Simulation summary

compound	case	functional	remark	result
gaseous SnH3(NMe2)	name: (dimethylamido)trihydridotin	G0W0@ωB97X-D3(BJ)//ωB97X-D3(BJ)	not checked against measurements	binding energy of occupied level 8, counted from the highest, with levels of like energy grouped 15.2 eV; binding energy of occupied level 9, counted from the highest, with levels of like energy grouped 15.4 eV; binding energy of occupied level 10, counted from the highest, with levels of like energy grouped 17.3 eV; binding energy of occupied level 11, counted from the highest, with levels of like energy grouped 20.1 eV; binding energy of occupied level 12, counted from the highest, with levels of like energy grouped 22.8 eV; binding energy of occupied level 13, counted from the highest, with levels of like energy grouped 27.3 eV
MgCp2 adsorbed on aminated monoclinic HfO2(001), with 3.8 bridging NH2 and 3.8 bridging OH per nm²	coverage 0.95 per nm², intact	HSE06-D3//r2SCAN+rVV10	not checked against measurements; partly dissociated, with a bond stretched by over 18%; the surface is metastable, as it has a lower form	adsorption energy (negative if bound) -1.25 eV
SiBr2I on the Sc/Si-terminated ScSi(010) surface (c < a < b setting)	-	rev-vdW-DF2	some starts fell apart, so it may be short-lived	shortest interfacial Br–Sc bond, adsorbate Br to surface Sc 2.72 Å; shortest interfacial Si–Sc bond, adsorbate Si to surface Sc 2.73 Å; shortest interfacial I–Sc bond, adsorbate I to surface Sc 3.05 Å; d_max(Br-Si) within the adsorbate 2.49 Å; adsorbate Si–I bond length 2.82 Å
Ti-O bond breaking by H3PO4(aq) in TiO2 modeled as a Ti(OH)F2-OTi(OH)3 cluster	3 extra explicit H2O, [etchant] = 1 M, incoming ligand coordinates to the metal first	r2SCAN-D4/SMD//B3LYP-D4	this method missed its lab check; the metal has fewer neighbors than in many solids, so may react far more easily than its film; the metal may hold too few waters; ωB97M-V's barriers on metals are below measured ones; forms with a further bridge, which can be much lower, were left out	Gibbs free energy of activation ΔG‡ at 25 °C for the greatest climb from the reactants or any previously reached minimum 54.9 kJ/mol; log₁₀(k_TST/s⁻¹) per bond (25 °C, [etchant] = 1 M) 3.2